PBEsol gives monoclinic CdZnCa₄As₄ (space group Cm) a lattice parameter along the a axis of 16.00 Å, a lattice constant b of 4.226 Å, a cell length c of 7.050 Å, a crystallographic density D_x of 4.445 g/cm3, an average nearest-neighbor distance of 2.718 Å and an angle β between the conventional lattice vectors a and c of 91.03 degrees.
HSE06 predicts that trigonal Ga₃InP₄ (space group P3m1) (on the lattice of InGa3As4) has a computed lowest direct bandgap of 1.237 eV.
PBEsol gives ZrTiB4 (space group Immm) an intrinsic resistivity at 300 K of 5.8 μΩ·cm.
DD-PBE0 gives cubic PbIrZrLi (space group F-43m) (on the lattice of LiZrIrSn) a computed VBM–CBM gap of 1.83 eV.
SCAN+rVV10 gives tetragonal Ga₂Co₂LaB (space group P4/mmm) a magnetic moment per atom of 0.29 μ_B/atom.
r2SCAN predicts that YAP (AlYO₃) (+2.4% uniaxial strain along [100], other dimensions held) has a total energy per atom referenced to zero strain of 5.579 meV atom⁻¹ and a uniaxial stress (+ tensile, − compressive) of 7.176 GPa.
r2SCAN gives CuZnAs (space group P63mc) (+1.6% biaxial strain in the (11-20) plane) a lowest ω_opt(Γ) (< 0 if imaginary) of 37.88 cm-1.
PBEsol predicts that trigonal Sc₂YC₂ (space group P-3m1) has a DOS within ~0.4 eV of E_F of 0.512 states/eV per atom, a highest Γ-point phonon frequency of the simulation cell of 580.4 cm-1 and a ΔH_mix relative to Y₃C₂ (P-3m1) and Sc₃C₂ (P-3m1) of 37.08 meV atom⁻¹.